Computed values

Au2Sb (P63/mmc), (11-20) surface, 10.4 Å film
functional: r2SCAN+SOC
electron work function: 4.77 eV

LaGa2Ge2 (P-3m1), (11-20) surface plane, 8.8 Å film
functional: PET-OMat-S (machine-learned potential)
E_surf: 0.70 J/m^2

Ca2AlBiO6 (P21/c), (0 1 0) surface plane, 8.4 Å film
functional: HSE
computed band gap E_g: 1.96 eV

MgTa2S4 (Imm2), neutral vacant sulfur site (4-fold site), 35-atom cell, from the pure elements
functional: GGA-PBEsol
formation energy E_f: 3.63 eV

TiTaW (P3m1)
functional: rev-vdW-DF2
electronic density of states near the Fermi level (within about 0.4 eV): 1.160 states/eV per atom

TiNiCu2, (001) surface slab, about 10 Å thick ({001} on the underlying tetragonal axes)
functional: GGA-PBEsol
lattice parameter along the a axis: 3.064 Å
mean nearest-neighbor separation: 2.511 Å
separation of the outermost nuclei along the surface normal: 9.268 Å

Sc4Zr5 (I4/mmm)
functional: PET-OMAD-S (machine-learned potential)
G_Hill: 26.15 GPa
Hill-averaged Young's modulus: 69.20 GPa
elastic stiffness constant C11: 106.3 GPa
elastic stiffness constant C12: 34.83 GPa
elastic stiffness constant C13: 56.28 GPa
elastic stiffness constant C33: 79.47 GPa

FePtNi2 (I4/mmm), neutral vacant iron site, 32-atom cell, from the pure elements
functional: GGA-PBEsol
formation energy E_f: 1.81 eV

ordered Ge0.5Si4.5C (Pmm2)
functional: GFN1-xTB (tight binding)
electronic density of states near the Fermi level (within about 0.4 eV): 0.067 states/eV per atom

ordered Mg0.5Hg0.5SiP2 (I-4)
functional: HSE
computed band gap E_g: 2.20 eV

TaFeAs (P-62m)
functional: GGA-PBEsol
V/N: 13.6 Å³ per atom

Rb2CaSn2Se4 (C2/m), (0 1 0) surface plane, 6.2 Å film
functional: BEEF-vdW
remark: doubtful: the cell's symmetry or starting geometry may have kept it from a lower structure
ionization energy: 4.68 eV

ZrTa2N (P4/nmm)
functional: GGA-PBEsol
electronic density of states near the Fermi level (within about 0.4 eV): 0.632 states/eV per atom

In2AlPSb2 (I-4m2), (100) surface, 4.4 Å film
functional: r²SCAN
computed minimum vertical band gap: 1.161 eV

Ba2Pb (Pnma), (0 0 1) surface plane, 21.2 Å film
functional: GGA-PBEsol
electron work function: 2.84 eV

Ba3Hf2BiO9 (P-3), Eu substituting for Ba (site 2 of 2), 1 in 9
functional: r²SCAN
remark: doubtful: the cells may be in different spin or electronic states, so their differences needn't come from the stated change
substitutional energy: -0.10 eV

MgTi5 (P-6m2), (11-20) surface, 7.3 Å film
functional: GGA-PBEsol
electron work function: 3.40 eV

Ta2RuPt (I4/mmm), (100) surface, 4.0 Å film
functional: HSE
electronic density of states near the Fermi level (within about 0.2 eV): 0.782 states/eV per atom

Pt4Ag (R-3m), (10-11) surface plane, 9.5 Å film
functional: r2SCAN+D3(BJ)-ATM
remark: doubtful: it includes the strain energy of another functional's geometry
E_surf: 2.05 J/m^2

Zr2TiC3 (I4/mmm)
functional: DFT-LDA
electronic density of states near the Fermi level (within about 0.4 eV): 0.163 states/eV per atom

GeSb2Te4 (R3m), Mo substituting for Ge, 1 in 4
functional: r²SCAN
remark: doubtful: the moment doesn't fit the electron count, so bands are partly filled on this k-mesh
net spin magnetisation per cell: 3.519 μB
largest single-site spin moment (m_max): 2.377 μB

TiNi2Pd (P4/mmm)
functional: MACE-MPA-0 (machine-learned potential)
V/N: 13.0 Å³ per atom

Au3Ag3Al2 (P-62m), substitutional mercury impurity at the gold site, 1 in 9
functional: r2SCAN-L
electronic density of states near the Fermi level (within about 0.4 eV): 0.230 states/eV per atom

NbO2 (P21/c)
functional: HSE12s
computed band gap E_g: 1.27 eV
experiment: NbO2 (I41/a): band gap 0.88 eV